At the transition-state theory on rev-vdW-DF2//r²SCAN+rVV10 (no better than guessing on published processes) level, the initial uptake of MoO2Cl2 after the inhibitor (dimethylamino)trimethylsilane (100 Pa; a layer with a one-molecule gap in each cell wherever it stays) on pair of bare Mo(110) and, as its reference, amorphous TiO2 with 4.1 OH/nm² (under 10 Pa of precursor) (remark: this method missed its lab check on sticking probabilities; first steps on ideal surfaces, not a film's selectivity; one patch of a glass that a learned potential made; this approach missed its lab check on selectivity; uptake on Mo(110) may be too high; uptake on TiO2 may be too low) shows a log10 of the uptake rate on Mo(110) over that on TiO2 (250 °C) of 5.7, a log10 of the uptake rate on Mo(110) over that on TiO2 (400 °C) of 5.7 and a log10 of the uptake rate on Mo(110) over that on TiO2 (550 °C) of 5.6.